DFT results

When RuPBr [P-6m2] (external pressure of 1 GPa) is calculated with rVV10, the volume strain εV is -6.029 %.
We ran PET-OMat-S (machine-learned potential) on CdZnSi [P-6m2] (external pressure of 8 GPa) (remark: doubtful: it relaxed to a cell whose proportions differ from the given one's by over 8%) and found that its cell volume per atom is 17.2 A^3/atom.